Computed values

With r2SCAN+U, we obtain for Rb$_{3}$WCl$_{2}$F$_{6}$ (space group P$\bar{3}$m1, trigonal) an atomic volume of 22 Å³ per atom.
Calculations on EuCrAmZrO$_{6}$ (space group F$\bar{4}$3m, cubic) with r2SCAN+U yield a distance between the nearest chromium and oxygen atoms of 1.94 angstrom, a distance between the nearest zirconium and oxygen atoms of 2.05 angstrom, a distance between the nearest americium and oxygen atoms of 2.82 angstrom and a distance between the nearest europium and oxygen atoms of 2.82 angstrom.